the reaction Si2H6* → 2 SiH3* on Mo(111) by harmonic transition-state theory on rev-vdW-DF2 (remark: this method missed its lab check on barriers; it probably has a faster way to split) -> 200 °C forward rate constant, log10(k/s⁻¹) 12.5, 300 °C forward rate constant, log10(k/s⁻¹) 12.5, 400 °C forward rate constant, log10(k/s⁻¹) 12.5, log10(k_rev/s⁻¹) at 300 °C, per site at unit coverages -15.0, log10 of the reactive sticking probability at 300 °C 0.0